Calculated properties

crystal  space group  case  functional  remark  result
B2 NiAl  Pm-3m  Re on Al's site  r2SCAN  not checked against measurements  isotropic principal value of the elastic dipole (positive if it expands the crystal) 3.9 eV
diamond-cubic Ge  Fd-3m, cubic  W in an interstitial position, at the lowest point of the migration energy curve  HSE06  a rival form or path lies close; the same calculation in r2SCAN missed its lab check  isotropic principal value of the elastic dipole (positive if it expands the crystal) (charge 0) 3.3 eV
diamond cubic Si  -  substitutional Zn, most stable geometry for each charge state  r2SCAN  -  isotropic principal value of the elastic dipole (positive if it expands the crystal) (charge -2, Fermi level at the valence band top) 0.6 eV
B2 RuAl  Pm-3m, cubic  Be atom occupying an Al lattice site  RPBE  not checked against measurements  isotropic principal value of the elastic dipole (positive if it expands the crystal) -5.8 eV
CaF2-type NiSi2  -  Ru atom occupying a Ni lattice site  RPBE  not checked against measurements  isotropic principal value of the elastic dipole (positive if it expands the crystal) 2.4 eV
rocksalt TiN  -  H atom occupying a N lattice site  RPBE  not checked against measurements  isotropic principal value of the elastic dipole (positive if it expands the crystal) -0.4 eV
zincblende Si0.5Ge0.5  -  Hf atom occupying a Si lattice site, alloy with ordered site occupancies, energetically preferred defect structure taken separately for each charge  DD-r²SCAN  not checked against measurements  isotropic principal value of the elastic dipole (positive if it expands the crystal) (charge 0) 8.2 eV
cubic GaAs  -  Ru in an interstitial position, most stable geometry for each charge state  DD-r²SCAN  -  isotropic principal value of the elastic dipole (positive if it expands the crystal) (charge +2, Fermi level at the valence band top) 3.4 eV